First-principles data

Formula  Space group  System  Functional  Remark  Result
a-InGaZnO (In:Ga:Zn = 4:1:1)  -  In atom (with a share of the trapped electrons; neighbours O at 2.09, 2.13 and 2.16 Å; nearest metal In at 2.85 Å; 2.69 Å from the defect) at interstitial H (charge -1; as a hydroxyl; nearest metals Ga at 2.4 Å, In at 2.7 Å, In at 2.7 Å, In at 2.9 Å and In at 3.1 Å)  LAK ΔSCF on r2SCAN geometries  not checked against measurements; a learned potential made the glass; metals trap two of the electrons, and in HSE06 such forms are almost never as stable as charge +1; includes a lasting rearrangement of the glass; without the cell's charged background, about 0.2 eV higher per unit of positive charge  E$_B$(In 3d) − ⟨E$_B$(In 3d, defect-free film)⟩ 0.58 eV
amorphous InGaZnO$_4$ with an amorphous Al$_2$O$_3$ overlayer  -  In atom (bonded to 6 O at 2.08 to 2.41 Å; 2.8 Å from the defect's centre; 0.7 Å into the amorphous InGaZnO4 from the interface) at an O vacancy with added N (charge +5; 1.9 Å into the amorphous InGaZnO4 from the interface) in a stack  r2SCAN ΔSCF on HSE06 geometries  atoms' shifts narrowly missed their lab check; one small model of the interface; includes a wider rearrangement of the stack; an unsure alignment; atoms move off their sites; the passivant doesn't stay bonded at the defect  In 3d CLS vs. mean BE inside defect-free a-InGaZnO$_4$ 1.07 eV
zinc-blende CdTe  F-43m  In on Cd's site next to a vacancy of Te, charge +1, atom: In with 3 Te at 3.11 Å, part of the defect  r2SCAN ΔSCF  such values missed their lab check, which had only other elements  In 3d core-level binding energy shift relative to substitutional In on the Cd site in charge state +1 -0.74 eV; In 3d initial-state CLS vs. In_Cd (q = +1) -1.03 eV; core-hole screening contribution to the In 3d binding-energy shift with respect to substitutional In_Cd with charge +1 0.29 eV
amorphous In2O3  -  In atom (neighbours O at 2.05, 2.06, 2.07 and 2.11 Å; nearest metal In at 3.32 Å; 2.23 Å from the defect) at an O vacancy (charge +2; the missing O was bonded to 3 In; nearest metals In at 2.1 Å, In at 2.2 Å, In at 2.5 Å, In at 3.4 Å and In at 3.8 Å)  r2SCAN ΔSCF  not checked against measurements; a learned potential made the glass; without the cell's charged background, about 0.2 eV higher per unit of positive charge  E$_B$(In 3d) − ⟨E$_B$(In 3d, defect-free film)⟩ 0.67 eV
a-InGaZnO (In:Ga:Zn = 3:1:1)  -  nearest metal to an H on metal at interstitial H (charge -1)  HSE06 ΔSCF on r2SCAN geometries  not checked against measurements; a learned potential made the glass; without the cell's charged background, about 0.2 eV higher per unit of positive charge; some sites aren't minima in HSE06; some sites include a lasting rearrangement of the glass; most sites probably have a lower form  mean shift in In 3d core-electron binding energy (ΔCEBE) across 18 sites where the atom is indium, measured from that element's average in the defect-free film -0.19 eV; lowest In 3d binding energy shift among 18 In sites with respect to the In average in the defect-free film -0.49 eV; In 3d binding energy minus its mean over In atoms in the defect-free film, highest of 18 sites where the atom in question is In 0.14 eV; In 3d core-level shift (CLS) from the mean In 3d binding energy of the defect-free film, averaged over the 4 sites with 4 O and 1 H nearest neighbours -0.08 eV; In 3d core-level shift (CLS) from the mean In 3d binding energy of the defect-free film, averaged over the 14 sites with 5 O and 1 H nearest neighbours -0.22 eV
a-InGaZnO (In:Ga:Zn = 2:3:1)  -  In atom (with a share of the trapped electrons; neighbours O at 2.11, 2.21, 2.23, 2.37 and 2.38 Å; nearest metal In at 2.80 Å; 4.42 Å from the defect) at an O vacancy holding one H (charge -1; as H on metal; the missing O was bonded to 3 In and 1 Ga; nearest metals Ga at 2.0 Å, In at 2.3 Å, In at 2.3 Å, In at 2.4 Å and Ga at 2.8 Å)  HSE06 ΔSCF on r2SCAN geometries  not checked against measurements; a learned potential made the glass; it may ionize in a larger cell; metals trap two of the electrons, and in HSE06 such forms are almost never as stable as charge +1; includes a lasting rearrangement of the glass; without the cell's charged background, about 0.2 eV higher per unit of positive charge  E$_B$(In 3d) − ⟨E$_B$(In 3d, defect-free film)⟩ -0.78 eV
CuAu-I ordered In$_{0.5}$Ga$_{0.5}$As  -  tantalum substitutional on gallium (TaGa), In and Ga in alternate (001) planes (the real alloy is mostly random), charge +2, atom: In with 4 As at 2.61 to 2.70 Å, 4.2 Å from the defect  r2SCAN ΔSCF  such values missed their lab check, which had only other elements; one k-point can split like atoms by about 0.3 eV  In 3d binding energy shift with respect to the pristine bulk 0.47 eV; In 3d initial-state CLS vs. defect-free bulk 0.50 eV; screening contribution to the In 3d binding-energy shift with respect to the pristine crystal -0.03 eV
a-InGaZnO (In:Ga:Zn = 5:1:3)  -  In atom (with a share of the trapped electrons; neighbours O at 2.11, 2.19, 2.20 and 2.22 Å; nearest metal In at 2.96 Å; 1.9 Å from the defect) at an O vacancy (charge 0; the missing O was bonded to 4 In; nearest metals In at 1.8 Å, In at 1.9 Å, In at 1.9 Å, In at 3.6 Å and In at 3.7 Å)  r2SCAN ΔSCF  not checked against measurements; a learned potential made the glass  E$_B$(In 3d) − ⟨E$_B$(In 3d, defect-free film)⟩ -0.12 eV
a-InGaZnO (In:Ga:Zn = 10:1:1)  -  In atom (with a share of the trapped electrons; neighbours O at 2.19, 2.19, 2.20 and 2.24 Å; nearest metal In at 3.01 Å; 2.76 Å from the defect) at interstitial H (charge -1; as a hydroxyl; nearest metals Ga at 2.7 Å, Zn at 2.7 Å, In at 2.8 Å, In at 3.0 Å and In at 3.2 Å)  r2SCAN ΔSCF  not checked against measurements; a learned potential made the glass; it may ionize in a larger cell; metals trap two of the electrons, and in HSE06 such forms are almost never as stable as charge +1; includes a lasting rearrangement of the glass; without the cell's charged background, about 0.2 eV higher per unit of positive charge  E$_B$(In 3d) − ⟨E$_B$(In 3d, defect-free film)⟩ -0.29 eV
amorphous In-Ga-Zn oxide (In:Ga:Zn = 4:2:3)  -  In atom (with a share of the trapped electrons; neighbours O at 2.09, 2.16 and 2.17 Å; nearest metal In at 2.82 Å; 1.73 Å from the defect) at an O vacancy holding one H (charge -1; as H on metal; the missing O was bonded to 2 In and 2 Zn; nearest metals In at 1.7 Å, In at 2.1 Å, Zn at 2.3 Å, Zn at 2.3 Å and In at 3.2 Å)  HSE06 ΔSCF on r2SCAN geometries  not checked against measurements; a learned potential made the glass; metals trap two of the electrons, and in HSE06 such forms are almost never as stable as charge +1; without the cell's charged background, about 0.2 eV higher per unit of positive charge  E$_B$(In 3d) − ⟨E$_B$(In 3d, defect-free film)⟩ -0.26 eV
amorphous In$_2$O$_3$ with an amorphous HfO$_2$ overlayer  -  In atom (bonded to 5 O at 2.07 to 2.46 Å and 1 S at 2.68 Å; bonded to the added S; 0.9 Å into the amorphous HfO2 from the interface) at an O vacancy with added S (charge +6; 2.2 Å into the amorphous HfO2 from the interface) in a stack  HSE06 ΔSCF  atoms' shifts narrowly missed their lab check; one small model of the interface; includes a wider rearrangement of the stack  XPS binding-energy shift of In 3d from the same atom's defect-free value 1.14 eV
a-InGaZnO (In:Ga:Zn = 1:4:1)  -  In atom (with a share of the trapped electrons; neighbours O at 2.14, 2.17, 2.20, 2.27 and 2.49 Å; nearest metal Ga at 2.68 Å; 2.75 Å from the defect) at interstitial H (charge -1; as a hydroxyl; nearest metals Ga at 2.5 Å, In at 2.7 Å, In at 2.8 Å, In at 3.2 Å and Ga at 3.2 Å)  r2SCAN ΔSCF  not checked against measurements; a learned potential made the glass; metals trap two of the electrons, and in HSE06 such forms are almost never as stable as charge +1; without the cell's charged background, about 0.2 eV higher per unit of positive charge  E$_B$(In 3d) − ⟨E$_B$(In 3d, defect-free film)⟩ -0.67 eV
In-Zn-O in the amorphous phase (In:Zn at. ratio 5:1)  -  In atom (neighbours O at 2.04, 2.10, 2.12, 2.13 and 2.15 Å; nearest metal In at 3.19 Å; 2.6 Å from the defect) at interstitial H (charge +1; as a hydroxyl; nearest metals In at 2.6 Å, In at 2.8 Å, In at 2.9 Å, In at 2.9 Å and In at 3.1 Å)  LAK ΔSCF on r2SCAN geometries  not checked against measurements; a learned potential made the glass; without the cell's charged background, about 0.2 eV higher per unit of positive charge  E$_B$(In 3d) − ⟨E$_B$(In 3d, defect-free film)⟩ -0.01 eV
diamond-cubic Ge  Fd$\bar{3}$m  defect pair of indium at a substitutional site and carbon at a substitutional site (InGe–CGe), at the measured lattice, charge -1, atom: In with 1 C at 2.27 Å and 3 Ge at 2.60 to 2.61 Å, part of the defect  r2SCAN ΔSCF  such values missed their lab check, which had only other elements; one k-point can split like atoms by about 0.3 eV  In 3d core-level binding energy shift relative to substitutional In on the Ge site in charge state -1 0.26 eV; In 3d initial-state CLS vs. In_Ge (q = -1) 0.17 eV; core-hole screening contribution to the In 3d binding-energy shift with respect to substitutional In_Ge with charge -1 0.09 eV
In-Zn-O in the amorphous phase (In:Zn at. ratio 1:3)  -  In atom (with a share of the trapped electrons; neighbours O at 2.19, 2.21, 2.24 and 2.36 Å; H at 2.32 Å; nearest metal In at 2.88 Å; 2.06 Å from the defect) at an O vacancy holding one H (charge -1; as H on metal; the missing O was bonded to 2 In and 1 Zn; nearest metals Zn at 1.9 Å, In at 2.1 Å, In at 2.2 Å, Zn at 2.6 Å and Zn at 2.9 Å)  HSE06 ΔSCF on r2SCAN geometries  not checked against measurements; a learned potential made the glass; it may ionize in a larger cell; metals trap two of the electrons, and in HSE06 such forms are almost never as stable as charge +1; without the cell's charged background, about 0.2 eV higher per unit of positive charge  E$_B$(In 3d) − ⟨E$_B$(In 3d, defect-free film)⟩ -0.32 eV
monoclinic HfO2  P21/c  In on Hf's site next to Sn on Hf's site, charge -1, atom: In with 7 O at 2.10 to 2.39 Å, part of the defect  r2SCAN ΔSCF  such values missed their lab check, which had only other elements  In 3d core-level binding energy shift relative to substitutional In on the Hf site in charge state -1 0.02 eV; In 3d initial-state CLS vs. In_Hf (q = -1) 0.02 eV; core-hole screening contribution to the In 3d binding-energy shift with respect to substitutional In_Hf with charge -1 0.00 eV